Simulation summary

crystal	space group	case	theory	remark	result
CoNi₃Al₄	Im3̄m	+1% biaxial strain in the (001) plane, other dimensions held	GGA-PBEsol	-	mean distance to the nearest neighbour 2.489 Å; shortest distance from Ni to its first shell of neighbours 2.489 Å; longest distance from Ni to its first shell of neighbours 2.489 Å
silver telluride (Ag₂Te)	Fm3̄m	on the lattice of K2Te	GGA-PBE	-	mean distance to the nearest neighbour 3.567 Å; mean distance from the Ag site to its 4 nearest neighbours 3.567 Å
In2AuSb	F-43m	on the lattice of Li2AuSb	r²SCAN	-	mean distance to the nearest neighbour 2.834 Å; mean distance from the In site to its 8 nearest neighbours 2.834 Å
TaNb₃O₈	Cmmm	+0.5% uniaxial strain along [001]	GGA-PBEsol	doubtful: the cell may not be fully relaxed	mean distance to the nearest neighbour 2.012 Å; shortest distance from Nb to its first shell of neighbours 2.004 Å; longest distance from Nb to its first shell of neighbours 2.078 Å